First-principles data

compound & case & method & remark & energy to release F to an interstitial site 5.1 Å into amorphous InGaZnO$_4$, Fermi level at the VBM of amorphous InGaZnO$_4$ [eV] \\
\hline
V_O + F near the interface of a-SiO$_2$ on a-InGaZnO$_4$ & 3.1 Å into the amorphous InGaZnO4 from interface 2 & r²SCAN & one site in one model; a lower structure may be missing; not checked against measurements & 2.32 \\